DFT results

[ωB97M-V/SMD//B3LYP-D4] the first transition state in the aqueous cleavage of the Si-O bond of SiF3-OHf(OH)3 (a cluster model of a silicate of Hf) by HF with H3O⁺, 3 further explicit waters, etchant at 1 mol/L, its parts already together, associative path; at this point: Si-F forms: WBI of the Si–O bond to the leaving group = 0.83, IAO atomic charge at the Si centre = 2.07 e, IAO charge on the leaving O = -0.94 e, WBI of the forming Si–F bond = 0.15